Simulation summary

When tetragonal Ti8NiHg3 (space group No. 123) (on the lattice of Ti8NiZn3) is calculated with HISS, the average DOS within approximately ±0.4 eV of the Fermi level is 0.535 states/eV per atom. When MnRu2Ga (space group R-3m) (+0.75% biaxial strain in the (10-10) plane) is calculated with HSE, the average DOS within approximately ±0.4 eV of the Fermi level is 0.508 states/eV per atom, the maximum local spin moment is 3.732 Bohr magnetons, the E_strain is 2.002 meV per atom and the direction-averaged in-plane stress σ_ip (positive for tension) is 3.110 GPa. When trigonal B2NP (space group No. 156) is calculated with r²SCAN, the average DOS within approximately ±0.4 eV of the Fermi level is 0.171 states/eV per atom. When orthorhombic Ti3TaCo4Ge4 (space group No. 25) is calculated with DFT-LDA, the average DOS within approximately ±0.4 eV of the Fermi level is 0.927 states/eV per atom. When orthorhombic Sc4SbS2 (space group No. 63) (-1.5% biaxial strain in the (001) plane) is calculated with GGA-PBEsol, the average DOS within approximately ±0.4 eV of the Fermi level is 0.577 states/eV per atom, the E_strain is 3.911 meV per atom and the direction-averaged in-plane stress σ_ip (positive for tension) is -2.176 GPa. When hexagonal Sc3Sb2Te (space group No. 194) (+2% uniaxial strain along [1-100]) is calculated with r²SCAN, the average DOS within approximately ±0.4 eV of the Fermi level is 0.420 states/eV per atom, the E_strain is 2.682 meV per atom and the axial stress under uniaxial loading (tensile positive) is 1.740 GPa. When monoclinic ordered BaSn0.75Ge2.25 (space group No. 8) (+0.8% uniaxial strain along [001]) is calculated with HSE03, the average DOS within approximately ±0.4 eV of the Fermi level is 0.366 states/eV per atom. We ran HSEsol+SOC on triclinic Ni2Pd2Au3In2 (space group No. 1) (Cm order) and found that its average DOS within approximately ±0.4 eV of the Fermi level is 0.341 states/eV per atom. We ran rev-vdW-DF2 on monoclinic WSn2PtS8 (space group No. 10) and found that its average DOS within approximately ±0.4 eV of the Fermi level is 0.249 states/eV per atom. When Ti4CoAu8Al3 (space group P4/mmm) (at 8 GPa) is calculated with PBEsol+SOC, the average DOS within approximately ±0.4 eV of the Fermi level is 0.828 states/eV per atom, the maximum local spin moment is 1.515 Bohr magnetons and the largest absolute orbital contribution to an atom's magnetic moment is 0.092 Bohr magnetons. When orthorhombic CaV4O10 (space group No. 25) (no spin) is calculated with r²SCAN, the average DOS within approximately ±0.4 eV of the Fermi level is 0.433 states/eV per atom and the energy relative to the ferromagnetically initialized configuration is 117.3 meV per V atom. When monoclinic Nb3WPt4Si4 (space group No. 6) is calculated with r²SCAN, the average DOS within approximately ±0.4 eV of the Fermi level is 0.503 states/eV per atom.